First-principles data

Task: estimate the HSE06 result for Ra₂EuBiO₆ (R3̄).
Answer: calculated minimum vertical gap between the valence and conduction bands 3.23 eV

Q: What does r2SCAN+rVV10 give for Sb₂AsTe (R3̄m)?
A: The lowest plasmon excitation energy is 5.72 eV and the width of the photon-energy range with hyperbolic dispersion is 0.00 eV.